Simulation summary

DD-RSH-CAM gives the Sb$_\text{Mo}$ defect in 3R-molybdenum disulfide [R3m, No. 160] a shortest Sb–S bond length, q = 0 of 2.50 angstrom, an off-centre displacement of the Sb atom at charge 0 of 0.04 angstrom, a shortest Sb–S bond length, q = -1 of 2.50 angstrom and an off-centre displacement of the Sb atom at charge -1 of 0.01 angstrom.